First-principles data

Within r²SCAN on r²SCAN+rVV10 geometries, the reaction Se-Se + H2 → Se-H + H-Se of one molecule with one Se-Se bond in a-GeSe2 (typical single bond, r = 2.35 Å, attacked Se (1 Se, 1 Ge), leaving Se (1 Se, 1 Ge, 94° to the bond)) (remark: not checked against measurements; a learned potential made the glass) is found to have an initial-state energy (molecule next to the bond) referenced to the free gas and the bare glass of -0.03 eV.
Within optB88-vdW//rev-vdW-DF2, detachment of the acac ligand from AlH(acac)* on Ni2Al3(10-11) (Al-terminated) (acac: acetylacetonate) (remark: the same calculation in rev-vdW-DF2 missed its lab check) is found to have an activation energy (Ea) relative to the adsorbed reactant state of 1.05 eV.